DFT results

[HSE] Na3TlIn2Br6 (space group C2/m): calculated smallest valence-to-conduction band separation at the same k-point = 3.27 eV, calculated fundamental gap including spin–orbit effects = 2.90 eV, calculated minimum direct band gap with spin-orbit coupling = 3.19 eV
[HSE] KLiPuCl5 (space group C2/c): calculated smallest valence-to-conduction band separation at the same k-point = 3.54 eV
[HSE] NaAgPbCl4 (space group Imma): calculated smallest valence-to-conduction band separation at the same k-point = 4.38 eV, calculated fundamental gap including spin–orbit effects = 3.77 eV, calculated minimum direct band gap with spin-orbit coupling = 3.93 eV
[r²SCAN+rVV10] C15H18O2 (space group P-1): calculated smallest valence-to-conduction band separation at the same k-point = 2.76 eV
[HSE] KYbP2O7·2H2O (space group P2_1/c): calculated smallest valence-to-conduction band separation at the same k-point = 4.78 eV
[HSE] C8H2O3Cl2 (space group C2/c): calculated smallest valence-to-conduction band separation at the same k-point = 3.51 eV, calculated fundamental gap including spin–orbit effects = 3.51 eV
[r²SCAN+rVV10] Fr3BeCl5 (space group I4/mcm): calculated smallest valence-to-conduction band separation at the same k-point = 5.37 eV, calculated fundamental gap including spin–orbit effects = 5.28 eV, calculated minimum direct band gap with spin-orbit coupling = 5.28 eV
[HSE] Cs7Co4F15 (space group P2_1/c): calculated smallest valence-to-conduction band separation at the same k-point = 4.96 eV
[HSE] Na2MgO2 (space group P2_1/c): calculated smallest valence-to-conduction band separation at the same k-point = 3.91 eV, calculated fundamental gap including spin–orbit effects = 3.91 eV
[HSE] CrVO4-type indium(III) phosphate (space group Cmcm): calculated smallest valence-to-conduction band separation at the same k-point = 4.75 eV, calculated fundamental gap including spin–orbit effects = 4.46 eV [experimental value: band gap 4.5 eV (orthorhombic)]
[GW (G₀W₀@r²SCAN)] thortveitite-type cobalt pyroarsenate: calculated smallest valence-to-conduction band separation at the same k-point = 3.41 eV, calculated fundamental gap including spin–orbit effects = 3.41 eV, quasiparticle weight at the valence band maximum = 0.69, CBM quasiparticle weight Z = 0.81
[HSE] Eu2GeI6 (space group P-31m): calculated smallest valence-to-conduction band separation at the same k-point = 3.09 eV, calculated fundamental gap including spin–orbit effects = 2.73 eV
[HSE] Rb2NaVS4 (space group Fddd): calculated smallest valence-to-conduction band separation at the same k-point = 2.72 eV, calculated fundamental gap including spin–orbit effects = 2.72 eV
[HSE] Ca2P6O17 (space group P21): calculated smallest valence-to-conduction band separation at the same k-point = 7.42 eV, calculated fundamental gap including spin–orbit effects = 7.39 eV
[HSE] NiPd(NH3)4(C2O4)2·4H2O (space group I222): calculated smallest valence-to-conduction band separation at the same k-point = 4.99 eV
[HSE] Ra2CmF8 (space group C2/m): calculated smallest valence-to-conduction band separation at the same k-point = 2.14 eV, calculated fundamental gap including spin–orbit effects = 1.97 eV